{"formula": "Pt6AgSn", "sg": "P4/mmm", "xc": "DFT (r2SCAN)", "remark": "metallic, and in good metals electrons carry most of the heat", "B/G": 4.56, "longitudinal elastic wave velocity (vl) [km s⁻¹]": 3.96, "transverse speed of sound [km s⁻¹]": 1.63, "mean acoustic wave velocity [km s⁻¹]": 1.85, "Debye temp. [K]": 218, "amorphous limit of the lattice thermal conductivity [W/m-K]": 0.63}
{"formula": "SrMgPt2Ga", "sg": "I-4m2", "xc": "DFT (r2SCAN)", "CIE 1976 lightness": 79, "colour parameter a*": 2, "CIE 1976 b* coordinate": 9, "CIELAB chroma C*": 9}
{"formula": "Ca3Al2N4", "sg": "Pnnm", "xc": "DFT (r2SCAN)", "stiffness matrix element C11 [GPa]": 141, "stiffness matrix element C12 [GPa]": 73.1, "stiffness matrix element C13 [GPa]": 51.9, "stiffness matrix element C22 [GPa]": 281, "stiffness matrix element C23 [GPa]": 51.2, "stiffness matrix element C33 [GPa]": 295}
{"formula": "Mg2CoIn3", "sg": "P63/mmc", "xc": "DFT (r2SCAN)", "closest Co–In contact distance [angstrom]": 2.69, "closest Mg–In contact distance [angstrom]": 3.09}
{"formula": "CaNi2Zn3", "sg": "P6/mmm", "xc": "DFT (r2SCAN)", "Fermi-level density of states [per eV per atom]": 0.46}
{"formula": "Y3Ga4Al2", "sg": "C2/m", "xc": "DFT (r2SCAN)", "reflectance at 450 nm [%]": 45, "reflectance at 550 nm [%]": 47, "reflectance at 633 nm [%]": 45, "reflectance at 650 nm [%]": 47}
{"formula": "Eu2TlIn3", "sg": "P3m1", "xc": "DFT (r2SCAN)", "modulus of the Eu atomic spin moment with SO coupling [Bohr magnetons]": 6.86, "net spin magnetic moment including spin–orbit interaction [μB per formula unit]": 13.99}
{"formula": "La2CuAg3", "sg": "Fmmm", "xc": "DFT (r2SCAN)", "orbital-resolved DOS at EF for La 5d (eV⁻¹ per La atom)": 1.15, "orbital-resolved DOS at EF for La 4f (eV⁻¹ per La atom)": 0.14, "orbital-resolved DOS at EF for Cu 3d (eV⁻¹ per Cu atom)": 0.064, "orbital-resolved DOS at EF for Ag 4d (eV⁻¹ per Ag atom)": 0.038}
{"formula": "HfTiIr4Zn2", "sg": "P4/mmm", "xc": "DFT (r2SCAN)", "remark": "metallic, and in good metals electrons carry most of the heat", "B/G": 2.20, "longitudinal elastic wave velocity (vl) [km s⁻¹]": 4.92, "transverse speed of sound [km s⁻¹]": 2.62, "mean acoustic wave velocity [km s⁻¹]": 2.92, "Debye temp. [K]": 355, "amorphous limit of the lattice thermal conductivity [W/m-K]": 0.94}
{"formula": "Ba2RhGa2", "sg": "C2/m", "xc": "DFT (r2SCAN)", "n(Ba 5p) per atom summed over filled states": 5.9, "occupied Ba 5p band center relative to the Fermi level [eV]": -13.92, "n(Rh 4d) per atom summed over filled states": 8.6, "occupied Rh 4d band center relative to the Fermi level [eV]": -2.14, "n(Ga 4s) per atom summed over filled states": 1.5, "occupied Ga 4s band center relative to the Fermi level [eV]": -5.98}
{"formula": "MnPd14Bi", "sg": "P4/mmm", "xc": "DFT (r2SCAN)", "Mn-site Vzz [×10²¹ V/m²]": -0.88, "Mn quadrupolar asymmetry parameter ηQ": 0.00, "Mn quadrupolar coupling magnitude [MHz]": 6.99, "highest zero-field quadrupole resonance frequency of the Mn nuclei [MHz]": 2.10, "Bi-site Vzz [×10²¹ V/m²]": -5.61, "Bi quadrupolar asymmetry parameter ηQ": 0.00}
{"formula": "Zr4PdAl", "sg": "I422", "xc": "DFT (r2SCAN)", "interband ε2 at 0.5 eV": 128, "interband ε2 at 0.75 eV": 74, "interband ε2 at 1 eV": 48, "interband ε2 at 1.25 eV": 40, "interband ε2 at 1.5 eV": 31, "interband ε2 at 2 eV": 18}
{"formula": "RbLi2TeI", "sg": "I4mm", "xc": "r2SCAN+rVV10", "density-of-states mass of conduction electrons [m_0]": 0.35, "effective conduction band density of states (300 K) [cm⁻³]": 5.2e+18, "splitting between the lowest and second-lowest conduction bands [eV]": 0.88, "mh* [m_0]": 1.2, "effective hole mass for density of states calculations [m_0]": 6.5, "effective valence band density of states (300 K) [cm⁻³]": 4.2e+20}
{"formula": "AgIrBr6", "sg": "C2/m", "xc": "r2SCAN+rVV10", "absorption cross section per particle volume (C_abs/V) for a small sphere immersed in water, 400 to 700 nm [μm²/μm³]": 8.5, "absorption cross section per particle volume (C_abs/V) for a small sphere immersed in water, 700 to 1350 nm [μm²/μm³]": 18}
{"formula": "Ba13Bi11O36", "sg": "P-1", "xc": "DFT (r2SCAN)", "n(Ba 5p) per atom summed over filled states": 5.9, "occupied Ba 5p band center relative to the Fermi level [eV]": -11.83, "n(Bi 6s) per atom summed over filled states": 1.3, "occupied Bi 6s band center relative to the Fermi level [eV]": -9.02, "n(Bi 6p) per atom summed over filled states": 1.2, "occupied Bi 6p band center relative to the Fermi level [eV]": -4.62}
{"formula": "C6H7NS", "sg": "Pc", "xc": "r2SCAN+rVV10", "stiffness matrix element C11 [GPa]": 47.0, "stiffness matrix element C12 [GPa]": 18.8, "stiffness matrix element C13 [GPa]": 11.4, "stiffness matrix element C22 [GPa]": 34.6, "stiffness matrix element C23 [GPa]": 15.8, "stiffness matrix element C33 [GPa]": 12.4}